DFT results

Task: estimate the rev-vdW-DF2 result for a van der Waals stack of two oppositely oriented HfS$_2$ monolayers in the AbC AcB arrangement (under +4% biaxial strain, stacking listed bottom to top, anions in uppercase) (remark: not checked against measurements; sensitive to the choice of valence shells).
Answer: d$_{int}$ (distance between the layers' facing atomic planes) 3.026 Å

Task: estimate the r2SCAN+rVV10 result for a parallel bilayer of MoS2 in AbA BcB stacking (at +1% biaxial strain, sites lettered from the bottom, anions in capitals) (remark: not checked against measurements).
Answer: d$_{int}$ (distance between the layers' facing atomic planes) 3.095 Å, potential step ΔV (upper minus lower vacuum) -57.4 mV, interlayer C-mode frequency (rigid-layer approximation) 21.3 cm-1, wavenumber of the rigid-layer breathing mode 36.1 cm-1, splitting between the two highest valence bands at K 61 meV and interlayer electrostatic potential difference (top minus bottom, averaged over each layer's atoms) -56.2 mV

Task: estimate the r2SCAN+rVV10 result for the AbbA BaC structure of the antiparallel (AP) bilayer with SnSe$_2$ above GaSe (registry given bottom first, anions in caps, strained to a shared lattice constant a) (remark: not checked against measurements).
Answer: d$_{int}$ (distance between the layers' facing atomic planes) 3.249 Å, potential step ΔV (upper minus lower vacuum) -59.3 mV, interlayer C-mode frequency (rigid-layer approximation) 13.4 cm-1, wavenumber of the rigid-layer breathing mode 25.5 cm-1 and electron transfer between the layers (positive when the upper layer gains electrons) 1.95 ×10¹² cm⁻²

Q: What does optB86b-vdW give for a parallel bilayer of H-MoTe2 in AbA BcB stacking (at -1% biaxial strain, sites lettered from the bottom, anions in capitals) (remark: not checked against measurements; sensitive to the choice of valence shells)?
A: The d$_{int}$ (distance between the layers' facing atomic planes) is 3.471 Å.

Task: estimate the LDA result for an AcBbA BcCaB-stacked α-In$_2$Se$_3$ bilayer with the fourfold-coordinated sides facing inward (under -1% biaxial strain, stacking listed bottom to top, anions in uppercase) (remark: not checked against measurements; a layer's own planes slip at some shifts, so it may keep its form only by symmetry).
Answer: d$_{int}$ (distance between the layers' facing atomic planes) 2.911 Å, potential step ΔV (upper minus lower vacuum) -17.8 mV, interlayer C-mode frequency (rigid-layer approximation) 12.6 cm-1, wavenumber of the rigid-layer breathing mode 22.3 cm-1 and interlayer electrostatic potential difference (top minus bottom, averaged over each layer's atoms) -19.3 mV

Task: estimate the LDA result for a van der Waals stack of two oppositely oriented HfSe$_2$ monolayers in the AbC AcB arrangement (P = 1 GPa along the layer normal, ABC notation starting at the bottom, uppercase for anion sites) (remark: not checked against measurements).
Answer: d$_{int}$ (distance between the layers' facing atomic planes) 2.864 Å, potential step ΔV (upper minus lower vacuum) 122.7 mV, interlayer C-mode frequency (rigid-layer approximation) 14.2 cm-1, wavenumber of the rigid-layer breathing mode 35.0 cm-1 and interlayer electrostatic potential difference (top minus bottom, averaged over each layer's atoms) 100.5 mV

Q: What does LDA give for a van der Waals stack of two oppositely oriented PtS$_2$ monolayers in the AbC AcB arrangement (P = 8 GPa along the layer normal, ABC notation starting at the bottom, uppercase for anion sites) (remark: not checked against measurements)?
A: The d$_{int}$ (distance between the layers' facing atomic planes) is 2.200 Å, the potential step ΔV (upper minus lower vacuum) is 199.7 mV, the interlayer C-mode frequency (rigid-layer approximation) is 35.9 cm-1, the wavenumber of the rigid-layer breathing mode is 66.5 cm-1 and the interlayer electrostatic potential difference (top minus bottom, averaged over each layer's atoms) is 183.7 mV.

Task: estimate the rev-vdW-DF2 result for a MoSSe/MoSe$_2$ heterobilayer with AbA BaB stacking (MoSSe on top, Se-Mo-S from bottom to top) (registry given bottom first, anions in caps, strained to a shared lattice constant a) (remark: not checked against measurements; sensitive to the choice of valence shells).
Answer: d$_{int}$ (distance between the layers' facing atomic planes) 3.177 Å

Q: What does rev-vdW-DF2 give for a parallel bilayer of InSe in AbbA BccB stacking (at -4% biaxial strain, sites lettered from the bottom, anions in capitals) (remark: not checked against measurements; sensitive to the choice of valence shells)?
A: The d$_{int}$ (distance between the layers' facing atomic planes) is 3.080 Å.

Task: estimate the optB86b-vdW result for a bilayer of MoSSe (S-Mo-Se from the bottom) in AbA BcB stacking (stacking sequence read from the bottom up, capital letters denote anions) (remark: not checked against measurements; sensitive to the choice of valence shells).
Answer: d$_{int}$ (distance between the layers' facing atomic planes) 3.076 Å

Task: estimate the optB86b-vdW result for an antiparallel bilayer of WS2 in AbA BaB stacking (stacking sequence read from the bottom up, capital letters denote anions) (remark: not checked against measurements; sensitive to the choice of valence shells).
Answer: d$_{int}$ (distance between the layers' facing atomic planes) 3.076 Å

Task: estimate the r2SCAN+rVV10 result for a van der Waals stack of two oppositely oriented PtSe$_2$ monolayers in the AbC AcB arrangement (under -4% biaxial strain, stacking listed bottom to top, anions in uppercase) (remark: not checked against measurements).
Answer: d$_{int}$ (distance between the layers' facing atomic planes) 3.136 Å, potential step ΔV (upper minus lower vacuum) 64.1 mV, interlayer C-mode frequency (rigid-layer approximation) 14.5 cm-1, wavenumber of the rigid-layer breathing mode 23.1 cm-1, interlayer electrostatic potential difference (top minus bottom, averaged over each layer's atoms) 56.1 mV and electron transfer between the layers (positive when the upper layer gains electrons) -1.94 ×10¹² cm⁻²

Task: estimate the optB86b-vdW result for an antiparallel two-layer stack with ZrSe$_2$ below, SnSe$_2$ above and atomic planes ordered AbC AcB from the bottom up (registry given bottom first, anions in caps, strained to a shared lattice constant a) (remark: not checked against measurements; sensitive to the choice of valence shells).
Answer: d$_{int}$ (distance between the layers' facing atomic planes) 2.997 Å

Q: What does r2SCAN+rVV10 give for 2L MoSe$_2$ (3R, AbA/BcB) (P = 8 GPa along the layer normal, ABC notation starting at the bottom, uppercase for anion sites) (remark: not checked against measurements)?
A: The d$_{int}$ (distance between the layers' facing atomic planes) is 2.710 Å, the potential step ΔV (upper minus lower vacuum) is -124.5 mV, the interlayer C-mode frequency (rigid-layer approximation) is 32.4 cm-1, the wavenumber of the rigid-layer breathing mode is 57.9 cm-1, the splitting between the two highest valence bands at K is 144 meV and the interlayer electrostatic potential difference (top minus bottom, averaged over each layer's atoms) is -118.8 mV.

Q: What does optB86b-vdW give for monolayer PtS$_2$ on monolayer HfS$_2$ (parallel, AbC AbC stacking) (registry given bottom first, anions in caps, strained to a shared lattice constant a) (remark: not checked against measurements; sensitive to the choice of valence shells)?
A: The d$_{int}$ (distance between the layers' facing atomic planes) is 2.837 Å.

Q: What does optB86b-vdW give for the WSe$_2$ (bottom)/MoSSe (top) bilayer with stacking sequence AbA BcB and Se-Mo-S planes in ascending order (registry given bottom first, anions in caps, strained to a shared lattice constant a) (remark: not checked against measurements; sensitive to the choice of valence shells)?
A: The d$_{int}$ (distance between the layers' facing atomic planes) is 3.208 Å.

Task: estimate the rev-vdW-DF2 result for 2L WSe$_2$ (3R, AbA/BcB) (under +1% biaxial strain, stacking listed bottom to top, anions in uppercase) (remark: not checked against measurements; sensitive to the choice of valence shells).
Answer: d$_{int}$ (distance between the layers' facing atomic planes) 3.168 Å

Q: What does optB86b-vdW give for a parallel bilayer of BN in Ab Bc stacking (under a vertical pressure of 1 GPa, sites lettered from the bottom, anions in capitals) (remark: not checked against measurements; sensitive to the choice of valence shells)?
A: The d$_{int}$ (distance between the layers' facing atomic planes) is 3.183 Å.